DFT results

With HSE06, we obtain for an interstitial H atom (H_i) in ZrO2 (zirconia) (space group #29) a transition level (1+/1-) above Ev of 3.97 eV and a transition level (1+/1-) below Ec of 1.53 eV. Calculations on a random alloy of Bi2Fe0.5Al3.5O9 (space group Pbam) with r2SCAN+U yield an enthalpy of mixing of 5.5 meV per atom, a regular-solution interaction parameter of 0.188 eV per shared site, a net spin magnetization of 0.00 μ_B/atom, a density ρ of 6.23 g/cm³ and a unit-cell volume increase over the Vegard value of 0.0 %. Calculations on the (311) surface of Ba2ZnF6 (space group Cmce) (ending in half a plane of F over 2 F and 2 F, from the bulk band edges) with HSE06 yield a conduction band minimum below the vacuum level of 1.25 eV. With r2SCAN, we obtain for a (10-11) slab of Co4TmB (space group #191) (outermost layer half a plane of Tm, subsurface Co) a Δz of surface Tm (positive away from the slab center) of -0.10 angstrom. With r2SCAN with HSE06 band edges, we obtain for Ni substituting for Mg (Ni_Mg) in olivine-type Mg2SiS4 (site 4a at 0 0 0, in the growth that favours it most) a formation energy for EF in the middle of the band gap of 0.15 eV. With r2SCAN+rVV10 with HSE06 band edges, we obtain for interstitial H in InAsS3 (space group Cmc21) a zero-phonon line energy E_ZPL for capture of an electron by the defect with charge 0 of 1.03 eV and a dFC (electron capture, initial charge state 0) of 1.24 eV. Calculations on C on N's site in Ba2VN3 (space group Cmce) (site 8e at 0.25 0.28 0.25) with r2SCAN with HSE06 band edges (remark: further charges may be stable) yield an acceptor level (0/1-) above Ev of 0.91 eV and an acceptor level (0/1-) below Ec of 1.49 eV. With r2SCAN, we obtain for a (1 0 1) slab of PtEuAs (space group #109) (outermost layer Eu, subsurface Pt and, on the other side, outermost layer Eu, subsurface As) an average surface formation energy of 1.06 J m-2 and an average isotropic surface stress (positive = tensile) of 0.7 N/m. With r2SCAN with HSE06 band edges, we obtain for a H self-interstitial (H_i) in Cs3B6H12Se4Br (space group #186) a zero-phonon line energy E_ZPL for capture of an electron by the defect with charge 0 of 3.45 eV, a dFC (electron capture, initial charge state 0) of 1.25 eV, an average phonon energy for electron capture in charge state 0 of 134 meV, a configuration-coordinate crossing-point barrier for electron capture by the 0 charge state of 0.96 eV, a PL peak position for radiative electron capture by the 0 charge state of 2.19 eV and an emission bandwidth at 300 K for electron capture by a center of charge 0 of 0.97 eV. With r2SCAN, we obtain for Si substituting for Hf paired with an interstitial F atom (Si_Hf–F_i) in monoclinic hafnium oxide (space group #14) (remark: Si_Hf–F_i can rearrange into a lower defect; F_i can rearrange into a lower defect) a binding energy Eb ((Si_Hf-F_i)′ from Si_Hf× + F_i′, > 0 is attractive) of 0.71 eV. With r2SCAN, we obtain for a (0 0 1) slab of LaSiP3 (space group #14) (outermost layer P, subsurface Si) a specific surface energy of 0.97 J m-2. Calculations on a (1 0 0) slab of L21 GaTaNi2 (outermost layer half a plane of Ni, subsurface TaGa) with r2SCAN yield a specific surface energy of 2.67 J m-2. With r2SCAN with HSE06 band edges, we obtain for Sb on Ge's site in Be2SnGeP4 (space group I-4) (in the growth that favours it most) (remark: further charges may be stable) a formation energy for EF in the middle of the band gap of 1.17 eV. With r2SCAN with HSE06 band edges, we obtain for a missing Ga atom (v_Ga) in Ga3LaSrO7 (space group #35) (site 4e at 0 0.36 0.54) an acceptor level (0/1-) above Ev of 2.12 eV, an acceptor level (0/1-) below Ec of 2.93 eV, a double acceptor level (1-/2-) above Ev of 2.41 eV, a double acceptor level (1-/2-) below Ec of 2.64 eV, a triple acceptor level (2-/3-) above Ev of 2.53 eV and a triple acceptor level (2-/3-) below Ec of 2.51 eV. Calculations on F substituting for O (F_O) in rh-indium oxide with r2SCAN with HSE06 band edges (remark: Its formation energy is below zero at every Fermi level, so either the crystal takes up this defect in bulk, or a competing phase that would limit it isn't listed) yield a donor level (1+/0) above Ev of 2.72 eV and a donor level (1+/0) below Ec of 0.02 eV. With r2SCAN+rVV10 with HSE06 band edges, we obtain for Br vacancy in KInBr3 (space group P-3) (site 6g at 0.09 0.39 0.12) a transition level (1+/1-) above Ev of 2.34 eV and a transition level (1+/1-) below Ec of 0.98 eV. Calculations on a (1 0 0) slab of Ba3As4 (space group #43) (outermost layer As, subsurface As and 3 Ba) with r2SCAN+rVV10 yield a position of filled surface states above the valence band edge of 0.25 eV and an average surface stress (fxx + fyy)/2 (positive in tension) of -0.8 N/m. Calculations on Al substituting for Ge (Al_Ge) in GeSe2 (germanium diselenide) (space group #43) (site 8a at 0 0 0, in the growth that favours it most) with r2SCAN+rVV10 with HSE06 band edges (remark: further charges may be stable) yield a formation energy for EF in the middle of the band gap of 0.32 eV. With HSE06, we obtain for Hf substituting for Si paired with a Si-on-N antisite defect (Hf_Si–Si_N) in beta-silicon nitride a binding energy Eb ((Hf_Si-Si_N)• from Hf_Si× + Si_N•, > 0 is attractive) of -0.04 eV, a binding energy Eb ((Hf_Si-Si_N)× from Hf_Si× + Si_N×, > 0 is attractive) of 0.48 eV, a binding energy Eb ((Hf_Si-Si_N)′ from Hf_Si× + Si_N′, > 0 is attractive) of -0.11 eV and a binding energy Eb ((Hf_Si-Si_N)′′ from Hf_Si′ + Si_N′, > 0 is attractive) of -0.03 eV. With r2SCAN, we obtain for the (101) surface of HfMnSi (space group Pnma) (ending in HfSi over Hf) a work function of 3.76 eV. Calculations on La substituting for Ba (La_Ba) in CuYBaTe3 (space group #63) with r2SCAN+rVV10 with HSE06 band edges yield a donor level (1+/0) above Ev of 1.13 eV and a donor level (1+/0) below Ec of 0.03 eV. With r2SCAN+rVV10, we obtain for a (0001) slab of MoW3Se4S4 (space group #187) (outermost layer S, subsurface W, S, Se and Mo, from the bulk band edges) a valence band maximum below the vacuum level of 5.23 eV. With r2SCAN with HSE06 band edges, we obtain for Cr substituting for Mo (Cr_Mo) in AgMoO6P (space group #14) (site 4e at 0.14 0.1 0.89, in the growth that favours it most) (remark: further charges may be stable) a formation energy for EF in the middle of the band gap of 1.91 eV. With r2SCAN with HSE06 band edges, we obtain for F on S's site in Ca2SiS4 (space group Pnma) (site 8d at 0.17 0.54 0.27, in the growth that favours it most) a formation energy for EF in the middle of the band gap of 1.19 eV.